compound; symmetry; case; theory; theoretical VBM–CBM gap [eV]
SrBeSbH (11-20) surface; P3m1; 12.6 Å thick layer; r²SCAN+D3(BJ)-ATM; 1.39